First-principles data

Formula	Symmetry	Theory	Im ε_inter at ħω = 0.5 eV	Im ε_inter at ħω = 0.75 eV	Im ε_inter at ħω = 1 eV	Im ε_inter at ħω = 1.25 eV	Im ε_inter at ħω = 1.5 eV	Im ε_inter at ħω = 2 eV
SnZnMg5	P4/mmm	DFT (r2SCAN)	40	31	29	29	43	40